Q: What does HSE06 give for Ca$_{11}$Li$_2$Si$_4$S$_{14}$ (space group #164)?
A: The calculated band gap is 1.63 eV.

Task: estimate the HSE06 result for Mo$_2$V$_2$O$_{11}$ (space group #166).
Answer: calculated band gap 1.76 eV

Q: What does G0W0 with spin-orbit coupling give for Bi$_2$CaNa$_4$ (space group #166)?
A: The calculated band gap is 0.60 eV.

Q: What does r²SCAN give for Ni$_2$MgY (space group #225)?
A: The calculated band gap is 0.00 eV.

Task: estimate the r²SCAN result for Ni$_3$NaK$_2$H$_9$ (space group #166).
Answer: calculated band gap 1.01 eV

Q: What does r²SCANh give for KBiTa4O4F16 (space group Pnn2)?
A: The calculated band gap is 5.88 eV.

Task: estimate the DD-r²SCANH with spin-orbit coupling result for Nb$_2$Ta$_2$MgLi$_2$O$_8$ (space group #6).
Answer: calculated band gap 2.25 eV

Q: What does HSE06 give for zinc blende cadmium(II) sulfide (space group #216)?
A: The calculated band gap is 2.10 eV.
Measurements on CdS (F-43m) find a band gap of 2.4 eV (zincblende, 300 K, direct).